First-principles data

| Formula | System | Method | Remark | Result |
|---|---|---|---|---|
| gaseous Rh(NH2)2 | name: diamidorhodium | ωB97M-V//ωB97X-D3(BJ) | not checked against measurements; a ground state's spin is unsure | EA_ad 1.25 eV; anion VDE 1.54 eV |
| gaseous BMe2(NH3) | name: amminedimethylboron | B2GP-PLYP-D3(BJ)//ωB97X-D3(BJ) | not checked against measurements; the ion is at best metastable; a dipole-bound anion wouldn't show in this basis | EA_ad (anion is a loosely bound fragment complex) -0.52 eV |